Computed values

compound  space group  system  method  remark  result
diamond cubic Si  Fd-3m  interstitial Zn, neutral  PBEsol (partly with r²SCAN force constants) + T-matrix and Boltzmann transport  the same calculation in r2SCAN missed its lab check; from a small supercell, whose images affect the defect strongly  threshold defect concentration (lowering the lattice thermal conductivity at 300 K by 10%) 4e+18 cm⁻³; threshold defect concentration (lowering the lattice thermal conductivity at 300 K by 50%) 9.2e+19 cm⁻³
2×1-reconstructed clean Si(001)  -  reaction PH3(g) → PH2* + H* (dissociative adsorption; PH2 goes to the Si atom and H to the Sn atom) at the two atoms of one dimer (bare Si and bare Sn), 2.36 nm² surface cell  transition-state theory on r²SCAN+rVV10  this method missed its lab check on barriers  log10 of the rate constant of crossing the barrier in s⁻¹ (from the adsorbed state, 800 °C) 7.7; log10 of the rate constant of crossing the barrier in s⁻¹ (from the adsorbed state, 1000 °C) 8.5